TASK on r2SCAN+rVV10 geometries gives a shorted capacitor of polar (Pca21) Hf0.5Zr0.5O2 (001) between W(110) electrodes (8 cation planes thick, ordered alloy, bcc W strained to fit the film, abrupt single-domain model, polarization counted from cubic fluorite, with Nb in place of the metal of the electrode's first plane at its top interface, polarized toward the top interface) (remark: the same calculation in HSE06 missed its lab check) a conduction-band offset from the electrode Fermi level (P away from the interface) of 1.76 eV, an electron barrier Φe at the interface with positive bound polarization charge of 1.45 eV, a φBp at the interface where P points from the electrode into the film of 3.59 eV and a hole barrier height for polarization directed toward the interface of 3.91 eV.
r2SCAN predicts that vacancy-mediated bismuth diffusion in cubic CNb [Fm-3m] (on the Nb sublattice, in a pair with one Nb vacancy) (remark: not checked against measurements; an upper bound; activation energies built on it missed their lab check) has a barrier to long-range 3D migration of 3.52 eV.
r2SCAN predicts that O_i in the interfacial region of HfO₂ on Ge(001) (7.2 Å into the Ge from interface 2, the lower (001) face of Ge against HfO2, bonded to 2 Ge at charge 0) (remark: one site in one model; shallow levels aren't counted) has a charge state stable for all Fermi levels in the Ge band gap of 0.00 e.
r2SCAN+rVV10//rev-vdW-DF2 gives the reaction cyclo[C(CHCH)CHCHCHCH]* → CHCHCHCHCCHCH* on Ni/Si-terminated NiSi(010) (axes b < a < c) (remark: the same calculation in rev-vdW-DF2 missed its lab check) an activation barrier relative to the adsorbed reactant of 1.20 eV.
PBEsol on r2SCAN geometries predicts that Ru migration by the vacancy mechanism in ZrSi2 [Cmcm] (on Zr's site, paired with a vacancy of Zr, axes c < a < b) (remark: the same calculation in r2SCAN missed its lab check) has an activation energy of diffusion at a fixed vacancy concentration of 3.60 eV.
transition-state theory on rev-vdW-DF2//r2SCAN+rVV10 predicts that the etch step (*Ge)(*GeH)(*Si)Si(OH) + HF(g) + HF(g) → (*Ge)(*Si)SiF(OH) + *GeH2 + HF(g) (HF breaking the Si-Ge dimer bond, with a second HF as the proton's relay) on Si₀.₅Ge₀.₅(100) with each Si–Ge dimer capped by OH at Si and H at Ge, alternating sides along the row (silicon atom with starting bonds of 1.66 Å to oxygen, 2.36 Å to silicon and 2.40 and 2.46 Å to germanium, losing the 2.46 Å bond, 1.22 nm² simulation cell) (remark: r2SCAN+rVV10 missed its lab check on barriers; a higher saddle may lie on the way; one random arrangement of the alloy) has a log10 of the rate constant in s⁻¹ for passage from the adsorbed state through the TS at 25 °C of -9.8, a log10 of the rate constant in s⁻¹ for passage from the adsorbed state through the TS at 250 °C of -0.2 and a log10 of the rate constant in s⁻¹ for passage from the adsorbed state through the TS at 600 °C of 5.0.
r2SCAN with a full core hole predicts that an O atom (neighbours Ga at 1.94 Å (which has 4 O), Zn at 2.00 Å (4 O), Zn at 2.02 Å (3 O), Zn at 2.04 Å (4 O); 2.5 Å from the defect) at an O vacancy (charge 0; the missing O was bonded to 2 In and 2 Zn; nearest metals Zn at 1.6 Å, In at 1.9 Å, In at 2.4 Å, Zn at 2.6 Å and Ga at 3.3 Å) in non-crystalline In–Ga–Zn oxide with [In]:[Ga]:[Zn] = 1:1:2 (remark: such values missed their lab check; a learned potential made the glass) has an O K-edge onset energy relative to that of the same atom in the defect-free cell of -0.19 eV and a defect-induced shift of the same atom's O K-edge absorption centroid of -0.16 eV.
r2SCAN+rVV10 gives Zn-Hf co-doped wurtzite AlN with 8.33% Zn and 8.33% Hf on the cation sites ((0001) film, equibiaxial strain -3%, one SQS realization (Al₄₀Zn₄Hf₄N₄₈), lowest unconstrained path found for polarization switching in 48 f.u.) (remark: not checked against measurements) a transition-state energy for polarization switching, relative to the initial polar state of 97.2 meV per formula unit.
HSE06 predicts that Ta on Ge's site in diamond-cubic Ge [Fd-3m] (at the measured lattice, charge -1, spin 1, about Td symmetry, nucleus: Ta with 4 Ge at 2.52 Å, part of the defect and with the most spin) (remark: transition-metal guests' couplings missed their lab check; much of the isotropic part may be the PAW potential's error; the PAW potential made test molecules' isotropic parts too large; the orbital term is left out, and may be large; the isotropic part lacks core polarization; in a test radical the isotropic part was over 25% off the all-electron value) has a ¹⁸¹Ta hyperfine matrix eigenvalue with the smallest absolute value of -94.3 MHz, an intermediate-magnitude principal value of the ¹⁸¹Ta hyperfine coupling tensor of -94.3 MHz and a largest-magnitude principal value of A(¹⁸¹Ta) of -94.3 MHz.
r2SCAN+rVV10 gives the band of the antisymmetric deformation of CH3 bonded to N (12 modes per cell) at the reacting site after the step N-H* + Hf(NMe2)4 → N-Hf(NMe2)3* + HNMe2 on amorphous Si₃N₄ with 4.3 NH₂/nm² and 4.3 NH/nm² (1.2 nm² per periodic cell) (remark: not checked against measurements; one small patch, and a learned potential made the glass; the product may have lower forms) an out-of-plane IR intensity per cell of 17 km/mol.
r2SCAN+rVV10 predicts that (0001)-oriented wurtzite Al₀.₆₇Sc₀.₃₃N between short-circuited titanium-terminated TiN(111) electrodes (8 cation planes thick, ordered alloy with zigzag chains of the rarer cation, rock-salt TiN strained to fit the film, abrupt single-domain model, polarized from bottom to top, with one added N atom in the layer of cation plane 6 from the bottom, one per 55 Å², neutral cell, planes counted from the interface that the polarization points away from) (remark: not checked against measurements; the electrode is strained by up to 5.6%) has a local band energy relative to EF in cation plane 7, with the defect minus without of 0.25 eV and a local band energy relative to EF in cation plane 8, with the defect minus without of 0.16 eV.
r2SCAN gives TiAl [P4/mmm] (L10 structure, in compression along [100], other stresses relaxed) (remark: run without spin, though a magnetic state lies lower at the highest stress) a transverse strain ε_[010] under an applied compressive strain of 12% of 4.6 %, a transverse strain ε_[010] under an applied compressive strain of 14% of 5.5 % and a transverse strain ε_[010] under an applied compressive strain of 16% of 6.6 %.